Simulation summary

1. C10H6B2F4N4 in C2/m: r²SCAN+D3(BJ) (remark: without LO-TO splitting) maximum zone-center phonon frequency (no LO-TO splitting) 3468 cm-1
2. triclinic C17H15NS4 in P1: rVV10 (remark: doubtful: the cell isn't fully relaxed; without LO-TO splitting) maximum zone-center phonon frequency (no LO-TO splitting) 3131 cm-1
3. orthorhombic RhNi3Ag2 in Amm2: PET-OMat-S (machine-learned potential) (remark: without LO-TO splitting) maximum zone-center phonon frequency (no LO-TO splitting) 231 cm-1
4. triclinic C5H12Cl2N4OZn in P-1, at 3 GPa: rVV10 (remark: without LO-TO splitting) maximum zone-center phonon frequency (no LO-TO splitting) 3430 cm-1
5. rhombohedral Cu3CdO4 in R-3m: SevenNet-0 (machine-learned potential) (remark: without LO-TO splitting) maximum zone-center phonon frequency (no LO-TO splitting) 362 cm-1
6. rhombohedral Pt2Cu2Mn in R-3m: PBEsol (remark: not the ground state; without LO-TO splitting) maximum zone-center phonon frequency (no LO-TO splitting) 273 cm-1
7. rhombohedral Mg2SrUO6 in R-3: PBEsol (remark: without LO-TO splitting) maximum zone-center phonon frequency (no LO-TO splitting) 732 cm-1
8. monoclinic HgZn3SSe3 in Cm: PET-OMat-S (machine-learned potential) (remark: without LO-TO splitting) maximum zone-center phonon frequency (no LO-TO splitting) 277 cm-1
9. trigonal CdHg3Zn4S8 in P3m1: Stillinger-Weber (force field) (remark: without LO-TO splitting) maximum zone-center phonon frequency (no LO-TO splitting) 451 cm-1
10. monoclinic HfTa2W8 in C2/m: PET-MAD-S 1.6 (machine-learned potential) (remark: without LO-TO splitting) maximum zone-center phonon frequency (no LO-TO splitting) 188 cm-1
11. rhombohedral RbK2Cu3P2 in R-3m: PET-MAD-S 1.6 (machine-learned potential) (remark: without LO-TO splitting) maximum zone-center phonon frequency (no LO-TO splitting) 357 cm-1
12. cubic Cu3IrGa8 in Pm-3m: HSE06 (remark: without LO-TO splitting) maximum zone-center phonon frequency (no LO-TO splitting) 217 cm-1